Calculated properties

Fe2Rh7Pt2 (P-1)
functional: r²SCAN
shortest Fe–Rh bond length: 2.62 Å
shortest Fe–Pt bond length: 2.65 Å
shortest Rh–Pt bond length: 2.65 Å

YAgKCl6 (No. 5)
functional: r2SCAN+rVV10
shortest Ag–Cl bond length: 2.47 Å
shortest Y–Cl bond length: 2.56 Å
shortest K–Cl bond length: 3.07 Å